Computed values

[RPBE on r2SCAN geometries] H-terminated Si(111) (one H per surface Si) after addition of 5.2 HCl per nm², recoil ejection of SiHCl2 from the surface, surface-normal impulse toward the vacuum on all of SiHCl2, linked to the slab by 1 Si–Si bond, its Si located 2.82 Å below the uppermost atom, 1.15 nm² cell at 0 K (remark: the same calculation in r2SCAN missed its lab check on differences between elements' cohesive energies): frozen-fragment dissociation energy for loss of neutral SiHCl2 = 2.43 eV
[r2SCAN+rVV10 on r2SCAN geometries] aminated monoclinic HfO2 (001) carrying 3.8 μ-NH2 per nm² plus 3.8 μ-OH per nm², recoil ejection of O from the surface, outward normal impulse on the oxygen atom, bound to the surface via 2 hafnium neighbors and recessed 1.25 Å from the highest atom, 1.06 nm² simulation cell at 0 K (remark: not checked against measurements): energy to remove a neutral O atom to infinity without relaxation = 9.72 eV